Calculated properties

formula, space group, case, method, remark, result
post-perovskite magnesium metagermanate, "Cmcm, #63", -1% biaxial strain in the (001) plane, r²SCAN, -, harmonic average of the effective mass of holes over crystal directions 1.689 m_e; energy relative to the unstrained structure 2.939 meV per atom; average in-plane stress (tensile positive) -4.733 GPa
Cl10H6Pb4Si4, "P-1, #2", "-3.6% uniaxial strain along [100], other dimensions held", rVV10, doubtful, harmonic average of the effective mass of holes over crystal directions 3.945 m_e
Mg6TiO8, Fm-3m, -, MS1, -, harmonic average of the effective mass of holes over crystal directions 2.056 m_e
SSeSi, "Ima2, #46", -, optB88-vdW, -, harmonic average of the effective mass of holes over crystal directions 1.579 m_e